Computed values

Formula, Space group, Theory, Result, lab value
Cu2ZrSn, Fm-3m, r2SCAN, crystal density 8.52 g/cm3; E_compound − E_competing phases 159 meV atom⁻¹; atomisation energy per atom 4.35 eV per atom; DOS(EF) 0.38 per eV per atom, -
La16GeSi23O72, Cm, r2SCAN, crystal density 4.18 g/cm3; E_compound − E_competing phases 44 meV atom⁻¹; atomisation energy per atom 6.69 eV per atom, -
corundum-type Mg4Ta2O9, P-3c1, r2SCAN, crystal density 6.22 g/cm3; E_compound − E_competing phases -24 meV atom⁻¹; atomisation energy per atom 6.31 eV per atom, -
CaCu5-type LaCu5, P6/mmm, r2SCAN, crystal density 8.13 g/cm3; E_compound − E_competing phases -13 meV atom⁻¹; atomisation energy per atom 4.04 eV per atom; DOS(EF) 0.62 per eV per atom, -
La2CdBi4, P-4m2, r2SCAN+rVV10, crystal density 9.07 g/cm3; E_compound − E_competing phases 17 meV atom⁻¹; atomisation energy per atom 3.62 eV per atom; DOS(EF) 0.38 per eV per atom, -
KTlCO3, C2/c, r2SCAN+rVV10, crystal density 5.32 g/cm3; E_compound − E_competing phases 8 meV atom⁻¹; atomisation energy per atom 4.85 eV per atom, -
Sc4AuGa3, Pm, r2SCAN+rVV10, crystal density 6.20 g/cm3; E_compound − E_competing phases 20 meV atom⁻¹; atomisation energy per atom 4.43 eV per atom; DOS(EF) 0.60 per eV per atom, -
Wadsley–Roth Nb9VO25, -, r2SCAN+rVV10, crystal density 4.52 g/cm3; E_compound − E_competing phases 5 meV atom⁻¹; atomisation energy per atom 6.81 eV per atom, -
ZnSb4(NH3)6S7, P-1, r2SCAN+D4, crystal density 2.92 g/cm3; E_compound − E_competing phases -13 meV atom⁻¹, -
Cu2NiSnO4, P2/m, r2SCAN, crystal density 6.32 g/cm3; E_compound − E_competing phases 22 meV atom⁻¹; atomisation energy per atom 4.55 eV per atom, -
ZrSnTe, P4/nmm, r2SCAN, crystal density 7.61 g/cm3; E_compound − E_competing phases -31 meV atom⁻¹; atomisation energy per atom 4.52 eV per atom; DOS(EF) 0.22 per eV per atom, "density 7.826 g/cm³ (tetragonal, calculated from X-ray cell)"
SrCdO2, Pnma, r2SCAN, crystal density 6.37 g/cm3; E_compound − E_competing phases -8 meV atom⁻¹; atomisation energy per atom 4.25 eV per atom, -
BiAl(BO3)2, C2, r2SCAN, crystal density 4.35 g/cm3; E_compound − E_competing phases 26 meV atom⁻¹; atomisation energy per atom 5.99 eV per atom, -
Mg2CoGa3, Cmcm, r2SCAN, crystal density 5.63 g/cm3; E_compound − E_competing phases 27 meV atom⁻¹; atomisation energy per atom 2.95 eV per atom; DOS(EF) 0.38 per eV per atom, -
Sc24In7AlS48, R3, r2SCAN, crystal density 3.36 g/cm3; E_compound − E_competing phases 49 meV atom⁻¹; atomisation energy per atom 5.04 eV per atom, -
Na2MnF8, Pnma, r2SCAN+rVV10, crystal density 3.60 g/cm3; E_compound − E_competing phases 230 meV atom⁻¹; atomisation energy per atom 3.36 eV per atom, -